[r2SCAN] Ti2Ni4Ga3 in No. 12: partial DOS of Ti 3d states at EF per eV and Ti atom = 0.97, partial DOS of Ni 3d states at EF per eV and Ni atom = 0.59, partial DOS of Ga 4s states at EF per eV and Ga atom = 0.019, partial DOS of Ga 4p states at EF per eV and Ga atom = 0.24
[r²SCAN+rVV10] Ba3Ag2Bi4 in No. 12: partial DOS of Ba 5d states at EF per eV and Ba atom = 0.046, partial DOS of Ag 4d states at EF per eV and Ag atom = 0.020, partial DOS of Bi 6s states at EF per eV and Bi atom = 0.005, partial DOS of Bi 6p states at EF per eV and Bi atom = 0.13
[r2SCAN] Y2Ni3PdAs4 in No. 115: partial DOS of Y 4d states at EF per eV and Y atom = 0.33, partial DOS of Ni 3d states at EF per eV and Ni atom = 0.46, partial DOS of Pd 4d states at EF per eV and Pd atom = 0.28, partial DOS of As 4s states at EF per eV and As atom = 0.027, partial DOS of As 4p states at EF per eV and As atom = 0.25
[r2SCAN] ScTi2N2 in No. 71: partial DOS of Sc 3d states at EF per eV and Sc atom = 0.48, partial DOS of Ti 3d states at EF per eV and Ti atom = 0.92, partial DOS of N 2p states at EF per eV and N atom = 0.061
[r2SCAN] La3Th2UN6 in C2/m: partial DOS of N 2p states at EF per eV and N atom = 0.026
[r2SCAN] Li3Al2 in No. 166: partial DOS of Al 3p states at EF per eV and Al atom = 0.36
[r2SCAN] La2Co4AlGe3 in No. 115: partial DOS of La 5d states at EF per eV and La atom = 0.63, partial DOS of La 4f states at EF per eV and La atom = 0.093, partial DOS of Co 3d states at EF per eV and Co atom = 0.82, partial DOS of Al 3p states at EF per eV and Al atom = 0.46, partial DOS of Ge 4s states at EF per eV and Ge atom = 0.028, partial DOS of Ge 4p states at EF per eV and Ge atom = 0.29
[r²SCAN+rVV10] BaIn2SnBi2 in No. 26: partial DOS of Ba 5d states at EF per eV and Ba atom = 0.36, partial DOS of In 5s states at EF per eV and In atom = 0.068, partial DOS of In 5p states at EF per eV and In atom = 0.34, partial DOS of Sn 5s states at EF per eV and Sn atom = 0.067, partial DOS of Sn 5p states at EF per eV and Sn atom = 0.43, partial DOS of Bi 6s states at EF per eV and Bi atom = 0.043
[r2SCAN] Sr2CaSbO6 in No. 14: partial DOS of Sr 4d states at EF per eV and Sr atom = 0.050, partial DOS of Ca 3d states at EF per eV and Ca atom = 0.031, partial DOS of Sb 5s states at EF per eV and Sb atom = 0.001, partial DOS of Sb 5p states at EF per eV and Sb atom = 0.003, partial DOS of O 2p states at EF per eV and O atom = 0.70
[r2SCAN] HfNiP in No. 62: partial DOS of Hf 5d states at EF per eV and Hf atom = 0.67, partial DOS of Ni 3d states at EF per eV and Ni atom = 0.44, partial DOS of P 3p states at EF per eV and P atom = 0.10
[r2SCAN] BaRhP in No. 64: partial DOS of Ba 5d states at EF per eV and Ba atom = 0.64, partial DOS of Rh 4d states at EF per eV and Rh atom = 0.97, partial DOS of P 3p states at EF per eV and P atom = 0.61
[r2SCAN] Sr3Sn13 in No. 38: partial DOS of Sr 4d states at EF per eV and Sr atom = 0.32, partial DOS of Sn 5s states at EF per eV and Sn atom = 0.069, partial DOS of Sn 5p states at EF per eV and Sn atom = 0.38
[r2SCAN] Sr2PtAuP2 in No. 187: partial DOS of Sr 4d states at EF per eV and Sr atom = 0.091, partial DOS of Pt 5d states at EF per eV and Pt atom = 0.25, partial DOS of Au 5d states at EF per eV and Au atom = 0.075, partial DOS of P 3p states at EF per eV and P atom = 0.24
[r2SCAN] LaMg3Cu8 in No. 160: partial DOS of La 5d states at EF per eV and La atom = 1.72, partial DOS of La 4f states at EF per eV and La atom = 0.13, partial DOS of Cu 3d states at EF per eV and Cu atom = 0.16
[r2SCAN] Cu6AlSn in P-6m2: partial DOS of Cu 3d states at EF per eV and Cu atom = 0.099, partial DOS of Al 3p states at EF per eV and Al atom = 0.49, partial DOS of Sn 5s states at EF per eV and Sn atom = 0.082, partial DOS of Sn 5p states at EF per eV and Sn atom = 0.42
[r2SCAN] Zr2AuIn in No. 139: partial DOS of Zr 4d states at EF per eV and Zr atom = 1.08, partial DOS of Au 5d states at EF per eV and Au atom = 0.15, partial DOS of In 5s states at EF per eV and In atom = 0.019, partial DOS of In 5p states at EF per eV and In atom = 0.32
[r2SCAN] HfCrB4 in No. 55: partial DOS of Hf 5d states at EF per eV and Hf atom = 0.31, partial DOS of Cr 3d states at EF per eV and Cr atom = 0.89, partial DOS of B 2p states at EF per eV and B atom = 0.093
[r2SCAN] DyNiSi2 in Cmcm: partial DOS of Dy 5d states at EF per eV and Dy atom = 0.48, partial DOS of Ni 3d states at EF per eV and Ni atom = 0.32, partial DOS of Si 3p states at EF per eV and Si atom = 0.19
[r2SCAN] Mg5IrPt4 in No. 123: partial DOS of Ir 5d states at EF per eV and Ir atom = 0.33, partial DOS of Pt 5d states at EF per eV and Pt atom = 0.26
[r2SCAN] Ni5Ga2Al in No. 65: partial DOS of Ni 3d states at EF per eV and Ni atom = 0.53, partial DOS of Ga 4s states at EF per eV and Ga atom = 0.027, partial DOS of Ga 4p states at EF per eV and Ga atom = 0.28, partial DOS of Al 3p states at EF per eV and Al atom = 0.17
[r2SCAN] La6InGe2S14 in No. 143: partial DOS of La 5d states at EF per eV and La atom = 0.14, partial DOS of La 4f states at EF per eV and La atom = 0.071, partial DOS of In 5s states at EF per eV and In atom = 0.087, partial DOS of In 5p states at EF per eV and In atom = 0.007, partial DOS of Ge 4s states at EF per eV and Ge atom = 0.47, partial DOS of Ge 4p states at EF per eV and Ge atom = 0.008
[r2SCAN] PtV4S8 in No. 194: partial DOS of Pt 5d states at EF per eV and Pt atom = 0.67, partial DOS of V 3d states at EF per eV and V atom = 0.76, partial DOS of S 3p states at EF per eV and S atom = 0.15
[r2SCAN] Eu2RhAl4Ge2 in I4/mmm: partial DOS of Eu 5d states at EF per eV and Eu atom = 0.64, partial DOS of Eu 4f states at EF per eV and Eu atom = 0.68, partial DOS of Rh 4d states at EF per eV and Rh atom = 0.15, partial DOS of Al 3p states at EF per eV and Al atom = 0.21, partial DOS of Ge 4s states at EF per eV and Ge atom = 0.012, partial DOS of Ge 4p states at EF per eV and Ge atom = 0.26
[r2SCAN] MgAg2Zn in No. 123: partial DOS of Ag 4d states at EF per eV and Ag atom = 0.030, partial DOS of Zn 3d states at EF per eV and Zn atom = 0.004